3C-SiC [F-43m], Mn replacing C, charge +2, 3 unpaired electrons, Mn relaxed off the site, like an interstitial beside a vacancy, no free-carrier scattering, 1e20 defects/cm³; HSE06 (partly with r2SCAN force constants) + T-matrix and Boltzmann transport (remark: the same calculation in r2SCAN missed its lab check on dopants that give free carriers; the defect's scattering is probably a little low; leaves out scattering by the defect's spin or reorientation; may not be converged in the phonon mesh; from a small supercell, whose images affect the defect strongly); lattice thermal conductivity reduction at 300 K: 67 %; added lattice thermal resistivity Δ(1/κ_L) at 300 K: 3.7 m K/kW